- rutile titanium dioxide (No. 136): r2SCAN meta-GGA harmonic average of the effective mass of holes over crystal directions 2.469 m0 [experiment: TiO2 (anatase, I41/amd): hole mass = 0.8 m_e (298 K)]
- tetragonal CaZrNb₂O₈ (No. 119): r2SCAN meta-GGA harmonic average of the effective mass of holes over crystal directions 1.653 m0, G_VRH 41.99 GPa, isotropic Young's modulus in the Voigt–Reuss–Hill (VRH) scheme 114.8 GPa, C11 247.1 GPa, C12 71.88 GPa, C13 91.55 GPa
- trigonal Hf₃S₅Te (No. 157), two-dimensional (2D) nanosheet, 1 layer: rVV10 harmonic average of the effective mass of holes over crystal directions 0.266 m0
- trigonal MnPd₂O₆ (No. 162), two-dimensional (2D) nanosheet, 2 layers: rVV10 harmonic average of the effective mass of holes over crystal directions 3.638 m0, maximum spin magnetic moment on a single atom 2.540 μB
- orthorhombic InSbTe₃ (No. 62), two-dimensional (2D) nanosheet, 2 layers: r2SCAN+D3(BJ) harmonic average of the effective mass of holes over crystal directions 0.368 m0
- Zn5Cd3Hg2Se2Te8 (Pm): r2SCAN meta-GGA harmonic average of the effective mass of holes over crystal directions 0.187 m0
- monoclinic ordered Al₀.₂₅Ga₀.₇₅Te₀.₂₅S₀.₅Se₀.₂₅ (No. 8): DFT-LDA harmonic average of the effective mass of holes over crystal directions 0.307 m0
- monoclinic GeBi₂Se₄ (No. 8): r2SCAN+rVV10 harmonic average of the effective mass of holes over crystal directions 0.463 m0
- monoclinic ordered Mg₀.₅Cd₀.₅Te₀.₇₅S₀.₂₅ (No. 8): r2SCAN meta-GGA harmonic average of the effective mass of holes over crystal directions 0.380 m0, G_VRH 15.02 GPa, isotropic Young's modulus in the Voigt–Reuss–Hill (VRH) scheme 40.35 GPa, ΔH_mix relative to MgCdTe₂ (Cm) and MgCdS₂ (Cm) 24.98 meV/atom, Poisson's ratio νH in the Hill approximation 0.343, polycrystalline P-wave velocity 3.726 km/s
- cubic Be₃HgSe₄ (No. 215): TASK harmonic average of the effective mass of holes over crystal directions 0.393 m0
- trigonal MgBeZn₂Te₄ (No. 156): HLE16 harmonic average of the effective mass of holes over crystal directions 0.478 m0
- cubic ordered Mg₀.₅Zn₀.₅Sc₂Se₄ (No. 216): rev-vdW-DF2 harmonic average of the effective mass of holes over crystal directions 0.345 m0, ΔH_mix relative to MgSc₂Se₄ (Fd-3m) and ZnSc₂Se₄ (Fd-3m) 4.684 meV/atom
- orthorhombic BaPbHf₂O₆ (No. 44): DFT-LDA (remark: doubtful) harmonic average of the effective mass of holes over crystal directions 1.225 m0
- rhombohedral ordered K₀.₅Na₀.₅CaBr₃ (No. 146): DFT-LDA harmonic average of the effective mass of holes over crystal directions 0.878 m0
- CaPbGeO4 (Fdd2): r2SCAN meta-GGA harmonic average of the effective mass of holes over crystal directions 1.460 m0, highest Γ-point phonon frequency of the simulation cell 754.0 cm-1
- monoclinic Pb₃Zn₂S₅ (No. 12): r2SCAN+rVV10 harmonic average of the effective mass of holes over crystal directions 0.329 m0
- monoclinic ordered Cd₀.₂₅Zn₀.₅Hg₀.₂₅Se₀.₇₅Te₀.₂₅ (No. 8): HSE06 hybrid DFT harmonic average of the effective mass of holes over crystal directions 0.213 m0, ΔH_mix relative to CdHg₃Se₃Te (R3m) and CdZn₃Se₃Te (R3m) 2.534 meV/atom
- monoclinic AgNCO (No. 11), two-dimensional (2D) nanosheet, 3 layers: r2SCAN+D3(BJ) harmonic average of the effective mass of holes over crystal directions 1.482 m0
- monoclinic SrSbO₃ (No. 12): PBEsol+D3 (remark: doubtful) harmonic average of the effective mass of holes over crystal directions 0.880 m0
- monoclinic Hf₂ZrS₂Se₄ (No. 12), two-dimensional (2D) nanosheet, 2 layers: vdW-DF-C09 harmonic average of the effective mass of holes over crystal directions 0.190 m0
- epsilon-indium monoselenide, two-dimensional (2D) nanosheet, 2 layers: PBEsol+D3(BJ) harmonic average of the effective mass of holes over crystal directions 2.383 m0
- MgCd2Zn5O8 (Pm): mBJ harmonic average of the effective mass of holes over crystal directions 1.141 m0
- AlGaGe2S6 (P312): PBEsol+D3(BJ) harmonic average of the effective mass of holes over crystal directions 1.002 m0
- Na5BrI4 (I4/mmm): optPBE-vdW harmonic average of the effective mass of holes over crystal directions 1.011 m0